Calculated properties

| formula | space group | method | E_f [eV/atom] | experimental value |
|---|---|---|---|---|
| selenium dioxide (SeO2) | P21, monoclinic | r²SCAN+rVV10 | -0.70 | SeO2 (P42/mbc): formation enthalpy -53.9 kcal/mol, or -0.7791 eV/atom (crystalline, rotating bomb calorimetry) |
| AgZn2AlTe4 | I-42m | r2SCAN | -0.50 | - |
| SrCaSn2O6 | Pmc21, orthorhombic | HSE06 | -2.28 | - |
| VRuRh3Ir | Amm2 | r2SCAN | -0.27 | - |
| Ba3Pd2Cu2 | R-3m | r²SCAN+rVV10 | -0.31 | - |
| Mg3BeS4 | I-42m, tetragonal | r2SCAN | -1.50 | - |
| Be2Al2O5 | C2221 | r2SCAN | -3.03 | - |
| YMg3Al5C6 | Cm | r²SCANh | -0.22 | - |
| β-cristobalite-type germania | I-42d, tetragonal | HSE06 | -1.69 | GeO2 (phase not stated): formation enthalpy -538 kJ/mol (298 K) |
| Be4BC | P4/mmm, tetragonal | r2SCAN | -0.07 | - |
| Ag2TeO3 | P21/c | r2SCAN | -0.66 | - |
| MgCd2ZnSb4 | Pc, monoclinic | r2SCAN | -0.16 | - |
| Li2BaNb4O8 | P21/m, monoclinic | r²SCAN+rVV10 | -2.77 | - |
| wurtzite MgS | P63mc | r²SCAN+rVV10 | -1.65 | MgS (Fm-3m): formation enthalpy -346 kJ/mol (298.15 K) |
| Li2Mn3CoNi3Ga2Ge | Imm2 | r2SCAN | -0.33 | - |
| 2H-vanadium ditelluride | P63/mmc, hexagonal | r²SCAN+D4 | -0.42 | - |
| V4O5 | I4/m | r2SCAN | -2.50 | - |
| C2Te | R-3m | r²SCAN+rVV10 | 0.05 | - |
| tetragonal BaO2 | I4/mmm | rev-vdW-DF2 | -2.09 | formation enthalpy -634 kJ/mol (298 K) |
| CsRbCa2H6 | Fm-3m, cubic | r2SCAN | -0.50 | - |
| BaCaSi | P4/nmm, tetragonal | r²SCAN+rVV10 | -0.55 | - |
| Cs2CdSiO4 | C2221, orthorhombic | r²SCAN+rVV10 | -2.25 | - |
| HfTaCN | R3m | r2SCAN | -1.25 | - |
| RbMgH3 | P63/mmc | r2SCAN | -0.31 | - |